Calculated properties

formula, symmetry, functional, theoretical band gap Eg [eV], observed
ZrS2, "I41/amd, #141", PBE+D2, 0.19, ZrS2 (P-3m1): band gap 1.82 eV